Simulation summary

At the HSE06 on r²SCAN geometries level, a Zn atom (bonded to 5 O; 3.52 Å from the defect) at interstitial H (charge -1; as H on metal; nearest metals Zn at 1.7 Å, In at 1.8 Å, Ga at 2.9 Å, Zn at 3.0 Å and In at 3.2 Å) in InGaZnO4 with an amorphous structure (remark: such values missed their lab check; a learned potential made the glass; usually not the lowest form at this charge; includes a lasting rearrangement of the glass) shows a QCC C_Q for Zn-67 of 12.6 MHz.